First-principles data

PBE gives the platinum mercury oxide Pt2Hg2O7 [Fd-3m, No. 227] (cell parameters taken from Ru2Hg2O7) a mean distance to the nearest neighbour of 2.053 Å and a mean distance from the Pt site to its 6 nearest neighbours of 1.988 Å.
r2SCAN gives SrCu4As2 [R-3m] (-3% biaxial strain in the (0001) plane, other dimensions held) a mean distance to the nearest neighbour of 2.501 Å, a shortest distance from As to its first shell of neighbours of 2.390 Å and a longest distance from As to its first shell of neighbours of 3.073 Å.
LDA gives the palladium indium selenide Pd8In2Se [P4/mmm, No. 123] (under +2.25% shear between [100] and [001]) a mean distance to the nearest neighbour of 2.626 Å, a shortest distance from In to its first shell of neighbours of 2.742 Å and a longest distance from In to its first shell of neighbours of 2.830 Å.
r2SCAN predicts that the zinc tin phosphide ZnSnP2 [I-42d, No. 122] (cell parameters taken from ZnGeP2) has a mean distance to the nearest neighbour of 2.308 Å and a mean distance from the Sn site to its 4 nearest neighbours of 2.431 Å.
PBEsol predicts that the indium gallium aluminum arsenide InGaAlAs3 [Pmm2, No. 25] (cell parameters taken from InGaAlSb3) has a mean distance to the nearest neighbour of 2.692 Å and a mean distance from the As site to its 4 nearest neighbours of 2.715 Å.
r2SCAN predicts that NbO8ScSi2 [I-4m2, No. 119] ((110) plane strained biaxially by -3.6%, remaining dimensions unchanged) has a mean distance to the nearest neighbour of 1.663 Å, a shortest distance from Sc to its first shell of neighbours of 2.045 Å and a longest distance from Sc to its first shell of neighbours of 2.228 Å.
PBE gives CuAu-ordered AsGa2Sb [P-4m2, No. 115] (+4.5% strain along [001], no Poisson relaxation) a mean distance to the nearest neighbour of 2.601 Å, a shortest distance from Sb to its first shell of neighbours of 2.691 Å and a longest distance from Sb to its first shell of neighbours of 2.691 Å.
PBE predicts that the platinum palladium nickel silicide PtPdNi2Si4 [Pm, No. 6] ((010) plane strained biaxially by -3.6%, remaining dimensions unchanged) has a mean distance to the nearest neighbour of 2.301 Å, a shortest distance from Si to its first shell of neighbours of 2.244 Å and a longest distance from Si to its first shell of neighbours of 2.565 Å.
r2SCAN gives As3Ga4P [R3m, No. 160] (cell parameters taken from In4PAs3) a mean distance to the nearest neighbour of 2.601 Å and a mean distance from the Ga site to its 4 nearest neighbours of 2.624 Å.
PBE predicts that Hg3Se2Te [Imm2] (on the lattice of Cd3Se2Te) has a mean distance to the nearest neighbour of 2.710 Å and a mean distance from the Hg site to its 4 nearest neighbours of 2.738 Å.
PBEsol predicts that the tin lead germanide SnPbGe2 [P-4m2, No. 115] ((110) plane strained biaxially by -1.5%, remaining dimensions unchanged) has a mean distance to the nearest neighbour of 2.649 Å, a shortest distance from Pb to its first shell of neighbours of 2.687 Å and a longest distance from Pb to its first shell of neighbours of 2.687 Å.
r2SCAN predicts that the magnesium cadmium zinc oxide MgCdZn2O4 [Pm, No. 6] (under +4.5% shear between [100] and [010]) has a mean distance to the nearest neighbour of 1.993 Å, a shortest distance from Mg to its first shell of neighbours of 1.976 Å and a longest distance from Mg to its first shell of neighbours of 2.007 Å.
PBE+D3(BJ) predicts that Pt3S2Se4 [R3, No. 146] ((0001) plane strained biaxially by +2%, remaining dimensions unchanged) has a mean distance to the nearest neighbour of 2.485 Å, a shortest distance from Pt to its first shell of neighbours of 2.450 Å and a longest distance from Pt to its first shell of neighbours of 2.548 Å.
PBEsol predicts that Cl3PY2 [P4/mmm, No. 123] ((100) plane strained biaxially by -4.5%, remaining dimensions unchanged) has a mean distance to the nearest neighbour of 2.532 Å, a shortest distance from Cl to its first shell of neighbours of 2.494 Å and a longest distance from Cl to its first shell of neighbours of 2.732 Å.
PBEsol gives the tantalum nickel silicide TaNiSi [F-43m, No. 216] (cell parameters taken from VNiSi) a mean distance to the nearest neighbour of 2.347 Å and a mean distance from the Ta site to its 4 nearest neighbours of 2.347 Å.
PBEsol gives the strontium titanium tin oxide Sr2TiSnO6 [I4/m, No. 87] (+1.6% strain along [100], no Poisson relaxation) a mean distance to the nearest neighbour of 2.097 Å, a shortest distance from Ti to its first shell of neighbours of 1.954 Å and a longest distance from Ti to its first shell of neighbours of 1.967 Å.
PBEsol gives SnGe6Si [Cm] (+3% biaxial strain in the (001) plane, other dimensions held) a mean distance to the nearest neighbour of 2.502 Å, a shortest distance from Sn to its first shell of neighbours of 2.586 Å and a longest distance from Sn to its first shell of neighbours of 2.667 Å.
PBEsol gives BaCaSb4 [Pm] (-3% biaxial strain in the (100) plane, other dimensions held) a mean distance to the nearest neighbour of 3.049 Å, a shortest distance from Sb to its first shell of neighbours of 2.903 Å and a longest distance from Sb to its first shell of neighbours of 3.527 Å.
r2SCAN gives Cd2Pb3Se2Te3 [Cm, No. 8] (cell parameters taken from Cd2Hg3Se2Te3) a mean distance to the nearest neighbour of 2.755 Å and a mean distance from the Pb site to its 4 nearest neighbours of 3.016 Å.
PBEsol gives Ru3Rh intermetallic [P-6m2, No. 187] (cell parameters taken from Ru3Co) a mean distance to the nearest neighbour of 2.564 Å and a mean distance from the Rh site to its 12 nearest neighbours of 2.630 Å.
PBEsol gives the lead titanium tantalum oxide Pb2TiTaO6 [P4/mmm, No. 123] (cell parameters taken from Ba2TiTaO6) a mean distance to the nearest neighbour of 2.158 Å and a mean distance from the Pb site to its 12 nearest neighbours of 2.862 Å.
PBE predicts that V2WCrN2 [P4mm] (on the lattice of Nb2WCrN2) (remark: doubtful) has a mean distance to the nearest neighbour of 2.074 Å and a mean distance from the V site to its 5 nearest neighbours of 2.176 Å.
PBEsol predicts that GeIrNiSi [Pm, No. 6] ((001) plane strained biaxially by -2.25%, remaining dimensions unchanged) has a mean distance to the nearest neighbour of 2.323 Å, a shortest distance from Ge to its first shell of neighbours of 2.332 Å and a longest distance from Ge to its first shell of neighbours of 2.716 Å.
PBE gives a nanosheet of molybdenum tungsten sulfide MoWS4 (εyy = +4.5%, other strain components zero, y in-plane and ⊥ shortest lattice vector) a mean distance to the nearest neighbour of 2.422 Å, a height between the outermost atoms of 3.088 Å, a shortest distance from S to its first shell of neighbours of 2.421 Å and a longest distance from S to its first shell of neighbours of 2.466 Å.
PBEsol predicts that PtFe intermetallic [P4/mmm, No. 123] (cell parameters taken from MnFe) has a mean distance to the nearest neighbour of 2.433 Å and a mean distance from the Pt site to its 12 nearest neighbours of 2.434 Å.
PBEsol gives Co4FePt3 [I4/mmm] (+3% biaxial strain in the (001) plane, other dimensions held) a mean distance to the nearest neighbour of 2.632 Å, a shortest distance from Fe to its first shell of neighbours of 2.632 Å and a longest distance from Fe to its first shell of neighbours of 2.703 Å.
PBEsol gives α-cristobalite-like CO2 [P41212] (-3.6% biaxial strain in the (001) plane, other dimensions held) a mean distance to the nearest neighbour of 1.373 Å, a shortest distance from O to its first shell of neighbours of 1.373 Å and a longest distance from O to its first shell of neighbours of 1.393 Å.
PBEsol predicts that FePt2Ni9 intermetallic [P4/mmm, No. 123] ((110) plane strained biaxially by +3%, remaining dimensions unchanged) has a mean distance to the nearest neighbour of 2.516 Å, a shortest distance from Pt to its first shell of neighbours of 2.522 Å and a longest distance from Pt to its first shell of neighbours of 2.631 Å.
PBE predicts that Zr3TiNb2N6 [Pm] (+3% uniaxial strain along [100], other dimensions held) has a mean distance to the nearest neighbour of 2.219 Å, a shortest distance from N to its first shell of neighbours of 2.165 Å and a longest distance from N to its first shell of neighbours of 2.457 Å.
r2SCAN gives the calcium lanthanum silicide Ca3LaSi8 [P-4m2, No. 115] (cell parameters taken from Ca3LaGe8) a mean distance to the nearest neighbour of 2.642 Å and a mean distance from the Si site to its 3 nearest neighbours of 2.467 Å.
PBEsol gives HfSiC2 [Cm] (+2.25% shear strain between [010] and [100]) a mean distance to the nearest neighbour of 1.958 Å, a shortest distance from Hf to its first shell of neighbours of 2.104 Å and a longest distance from Hf to its first shell of neighbours of 2.222 Å.
PBE gives a nanosheet of In4SSe3 (ε_biax = +4% in plane) a mean distance to the nearest neighbour of 2.674 Å, a height between the outermost atoms of 5.257 Å, a shortest distance from Se to its first shell of neighbours of 2.710 Å and a longest distance from Se to its first shell of neighbours of 2.735 Å.